| formula | symmetry | system | theory | calculated direct band gap [eV] | measured |
|---|---|---|---|---|---|
| 6H-SiC | P6<sub>3</sub>mc | -0.8% biaxial strain in the (0001) plane | DFT-PBEsol | 3.015 | unstrained SiC (3C, F-43m): smallest direct gap 6.0 eV (298 K) |